InAs (space group F-43m), As-site O at the (111) ISF, q = +1 | r²SCAN (VASP) (remark: not checked against measurements; uncertain by about 0.005 eV from the potential step across the fault) | dopant segregation energy at the site closest to the fault plane, taken from the side of the polar fault with the lower dopant energy, negative values meaning segregation is favored: -0.001 eV | minimum segregation energy over sites near the planar fault, for the side of the polar fault on which the defect has the lower energy, negative if bound to the fault: -0.013 eV
Nb (space group Im-3m), Li substituting for Nb at the unstable stacking fault for 1/2[1-11] slip on (110) | DFT (r2SCAN) (remark: not checked against measurements) | E_seg at the site nearest the fault plane, negative for binding: -0.185 eV | change in fault energy per 1% of sites, estimated for a dilute random solid solution: -6.5 mJ/m²